We ran G₀W₀@r2SCAN (with r2SCAN's spin-orbit coupling added) on cubic KNaHgTe (#216) and found that its calculated min. direct gap (G0W0, incl. SOC) is 2.25 eV and its calculated G₀W₀+SOC gap difference E_g(direct) − E_g(fundamental) is 0.00 eV.